Calculated properties

Ga3Pt4MgY2 (space group P-4m2, No. 115); r2SCAN meta-GGA; absorption cross section per unit volume of a small sphere in water from 400 to 700 nm: 25 μm²/μm³; absorption cross section per unit volume of a small sphere in water from 700 to 1350 nm: 5.4 μm²/μm³
ZnFe4 (space group I4/m, No. 87); r2SCAN meta-GGA; absorption cross section per unit volume of a small sphere in water from 400 to 700 nm: 18 μm²/μm³; absorption cross section per unit volume of a small sphere in water from 700 to 1350 nm: 5.7 μm²/μm³
SrMgZnSn2 (space group P4/nmm); r2SCAN meta-GGA; absorption cross section per unit volume of a small sphere in water from 400 to 700 nm: 11 μm²/μm³; absorption cross section per unit volume of a small sphere in water from 700 to 1350 nm: 7.2 μm²/μm³
Pd7Mg3P2 (space group Cmmm, No. 65); r2SCAN meta-GGA; absorption cross section per unit volume of a small sphere in water from 400 to 700 nm: 19 μm²/μm³; absorption cross section per unit volume of a small sphere in water from 700 to 1350 nm: 4.4 μm²/μm³
Co3Fe5 (space group I4/mmm, No. 139); r2SCAN meta-GGA; absorption cross section per unit volume of a small sphere in water from 400 to 700 nm: 14 μm²/μm³; absorption cross section per unit volume of a small sphere in water from 700 to 1350 nm: 5.4 μm²/μm³
alpha-Ce; r2SCAN meta-GGA; absorption cross section per unit volume of a small sphere in water from 400 to 700 nm: 6.9 μm²/μm³; absorption cross section per unit volume of a small sphere in water from 700 to 1350 nm: 2.3 μm²/μm³
Zn4Ag5Ba2 (space group C2/m, No. 12); r2SCAN meta-GGA; absorption cross section per unit volume of a small sphere in water from 400 to 700 nm: 28 μm²/μm³; absorption cross section per unit volume of a small sphere in water from 700 to 1350 nm: 4.4 μm²/μm³
In4Eu (space group C2/m, No. 12); r2SCAN meta-GGA; absorption cross section per unit volume of a small sphere in water from 400 to 700 nm: 11 μm²/μm³; absorption cross section per unit volume of a small sphere in water from 700 to 1350 nm: 3.8 μm²/μm³